We ran DFT (PBEsol) on BaAu₅Zn (I-4m2, no. 119) and found that its ρ_calc is 14.22 g cm⁻³, its mean NN distance is 2.812 angstrom, its a is 7.199 angstrom, its lattice constant c is 5.353 angstrom and its mean bond length between the Ba site and its 12 nearest neighbours is 3.257 angstrom.
We ran HSE06+D3 on HfCl₂I₂ (P2/c, no. 13) and found that its ρ_calc is 4.534 g cm⁻³, its mean NN distance is 2.552 angstrom, its a is 6.678 angstrom, its b-axis lattice constant is 8.984 angstrom, its lattice constant c is 6.235 angstrom and its angle between the a and c axes of the conventional cell is 99.85 deg.